SnNiLiO$_{4}$ (Imma, #74) | r²SCAN+U | density 5.36 g/cm³ | energy above competing phases 40 meV/atom
Nb$_{2}$CSe$_{2}$ (P$\bar{3}$m1, #164) | vdW-DF-cx | density 6.98 g/cm³ | energy above competing phases 7 meV/atom | states at Fermi level 0.19 per eV per atom
MnGdO$_{3}$ (Pnma, #62) | r²SCAN+U | density 7.41 g/cm³ | energy above competing phases -40 meV/atom
Cr3(PO4)2 (P21/c) | r²SCAN+U+rVV10 | density 3.80 g/cm³ | energy above competing phases 56 meV/atom
ZrHf$_{2}$N$_{4}$ (I$\bar{4}$2d, #122) | r2SCAN | density 10.98 g/cm³ | energy above competing phases 83 meV/atom | cohesive energy 7.14 eV/atom
InPt$_{2}$Ba$_{2}$ (C2/c, #15) | r2SCAN | density 9.37 g/cm³ | energy above competing phases 5 meV/atom | cohesive energy 4.41 eV/atom | states at Fermi level 0.30 per eV per atom
BeZnTe$_{2}$ (I$\bar{4}$2d, #122) | r²SCAN+rVV10 | density 5.46 g/cm³ | energy above competing phases 6 meV/atom | cohesive energy 3.14 eV/atom
UCsBr$_{6}$ (R$\bar{3}$, #148) | r²SCAN+rVV10 | density 4.97 g/cm³ | energy above competing phases -55 meV/atom | cohesive energy 3.62 eV/atom
CdZr$_{2}$ (I4/mmm, #139) | r2SCAN | density 7.34 g/cm³ | energy above competing phases -6 meV/atom | cohesive energy 4.28 eV/atom | states at Fermi level 0.87 per eV per atom
dolomite-type BaTiB$_{2}$O$_{6}$ | r2SCAN | density 4.18 g/cm³ | energy above competing phases -8 meV/atom | cohesive energy 6.67 eV/atom
TaW3B4 (Pmm2) | r2SCAN | density 15.26 g/cm³ | energy above competing phases 11 meV/atom | cohesive energy 7.58 eV/atom | states at Fermi level 0.31 per eV per atom
In$_{6}$Ni$_{3}$La (Pmmn, #59) | r2SCAN | density 8.29 g/cm³ | energy above competing phases 13 meV/atom | cohesive energy 3.59 eV/atom | states at Fermi level 0.42 per eV per atom
PtSrSi$_{3}$ (I4mm, #107) | r2SCAN | density 6.59 g/cm³ | energy above competing phases -22 meV/atom | cohesive energy 4.99 eV/atom | states at Fermi level 0.29 per eV per atom
PbZr$_{3}$C (Cmcm, #63) | r²SCAN+rVV10 | density 8.47 g/cm³ | energy above competing phases -37 meV/atom | cohesive energy 6.45 eV/atom | states at Fermi level 0.45 per eV per atom
Ti$_{2}$GeO$_{6}$ (Ibam, #72) | r2SCAN | density 2.83 g/cm³ | energy above competing phases 119 meV/atom | cohesive energy 6.07 eV/atom
ZnNa$_{2}$GeO$_{4}$ (Pc, #7) | r2SCAN | density 3.89 g/cm³ | energy above competing phases -20 meV/atom | cohesive energy 4.25 eV/atom
alpha-V$_{2}$Cu$_{3}$O$_{8}$ | r²SCAN+U | density 4.50 g/cm³ | energy above competing phases 6 meV/atom; vs experiment: density 4.5 g/cm³ (mcbirneyite, calculated from X-ray cell)
ZrP$_{2}$O$_{6}$F$_{2}$ (P$\bar{3}$m1, #164) | r²SCAN+D4 | density 3.16 g/cm³ | energy above competing phases -30 meV/atom
MgBa$_{2}$B$_{6}$O$_{12}$ (R$\bar{3}$, #148) | r2SCAN | density 3.84 g/cm³ | energy above competing phases -1 meV/atom | cohesive energy 6.53 eV/atom
NiTeO$_{3}$ (Pnma, #62) | r²SCAN+U+rVV10 | density 6.74 g/cm³ | energy above competing phases 25 meV/atom
Co$_{6}$Y$_{12}$Si (Im$\bar{3}$, #204) | r2SCAN | density 5.36 g/cm³ | energy above competing phases 47 meV/atom | cohesive energy 4.48 eV/atom | states at Fermi level 0.52 per eV per atom
Ce$_{4}$Te$_{3}$ (I$\bar{4}$3d, #220) | r²SCAN+rVV10 | density 7.28 g/cm³ | energy above competing phases 29 meV/atom | cohesive energy 4.97 eV/atom | states at Fermi level 0.54 per eV per atom
WBi$_{4}$Si$_{5}$O$_{18}$ (Pm, #6) | r2SCAN | density 6.08 g/cm³ | energy above competing phases 124 meV/atom | cohesive energy 5.53 eV/atom
Zr$_{6}$ON$_{5}$ (P6$_{3}$/mcm, #193) | r2SCAN | density 7.14 g/cm³ | energy above competing phases 210 meV/atom | cohesive energy 6.98 eV/atom | states at Fermi level 0.38 per eV per atom
GaHf$_{2}$N (P6$_{3}$/mmc, #194) | HSE06 | density 11.83 g/cm³ | energy above competing phases 26 meV/atom
HfSc$_{4}$N$_{5}$ (Immm, #71) | LDA | density 6.54 g/cm³ | energy above competing phases 6 meV/atom | states at Fermi level 0.13 per eV per atom
Zn$_{2}$Si$_{2}$AsP$_{3}$ (C2, #5) | r2SCAN | density 3.78 g/cm³ | energy above competing phases 4 meV/atom | cohesive energy 3.53 eV/atom
ordered W$_{0.5}$Mo$_{0.5}$ (Fd$\bar{3}$m, #227) | r2SCAN | density 14.72 g/cm³ | energy above competing phases 7 meV/atom | cohesive energy 6.80 eV/atom | states at Fermi level 0.51 per eV per atom
bismuth magnesium titanium oxide Bi2MgTiO6 (R3) | r²SCAN+rVV10 | density 7.86 g/cm³ | energy above competing phases 6 meV/atom | cohesive energy 5.19 eV/atom
In$_{3}$Rh$_{3}$Mg (R$\bar{3}$m, #166) | r²SCAN+rVV10 | density 9.02 g/cm³ | energy above competing phases 23 meV/atom | cohesive energy 4.41 eV/atom | states at Fermi level 0.41 per eV per atom
RhSrTeO$_{6}$ (P312, #149) | r2SCAN | density 5.42 g/cm³ | energy above competing phases 9 meV/atom | cohesive energy 4.57 eV/atom
W$_{5}$La$_{36}$TeO$_{72}$ (P$\bar{1}$, #2) | r2SCAN | density 6.53 g/cm³ | energy above competing phases 0 meV/atom | cohesive energy 6.87 eV/atom